formula, case, theory, remark, "VBO vs. wurtzite phase, anion-site alignment [eV]", "E_CBM − E_CBM(wurtzite), aligned at the anions [eV]"
ZB AlN containing 8.33% beryllium and 8.33% zirconium (cation basis), "fully relaxed, single Al₄₀Be₄Zr₄N₄₈ SQS", HSE06 on r2SCAN+rVV10 geometries, not checked against measurements, -0.06, -0.26
"layered hexagonal (held flat) AlN with Mg on 12.5% of the cation sites and Zr on 12.5% of the cation sites, with the dopants confined to every second basal plane", "Al₃₆Mg₆Zr₆N₄₈ supercell, zero stress", HSE06 on r2SCAN+rVV10 geometries, not checked against measurements, 0.49, -0.63
"cubic rocksalt (B1) ZnO with lithium and indium substituting 25% and 25% of the cations, respectively", "fully relaxed, single Zn₂₄Li₁₂In₁₂O₄₈ SQS", HSE06 on r2SCAN+rVV10 geometries, not checked against measurements, -0.34, 0.62
ZB GaN containing 12.5% lithium and 12.5% phosphorus (cation basis), "fully relaxed, single Ga₃₆Li₆P₆N₄₈ SQS", HSE06 on r2SCAN+rVV10 geometries, not checked against measurements, -0.10, -0.22